With PBEsol, we obtain for CaZnSi2N4 (space group I-4) a bulk modulus K of 161 GPa.
Calculations on ordered Sn0.125Ge0.875 (space group P-4m2) with rMS-RPBEl yield an average volume per atom of 25 Å3/atom.